First-principles data

At the r2SCAN level, V on Ga's site in β-Ga2O3 (space group C2/m) (octahedral Ga site, charge +2) shows a V displacement from the ideal lattice site of 0.12 Å.